First-principles data

[PBEsol] LaNbMnGe2 (100) (I-4m2), 8.1 Å film: electron work function = 3.81 eV
[r2SCAN] TiV3 (100) (P4/nmm), 8.9 Å film: electron work function = 3.55 eV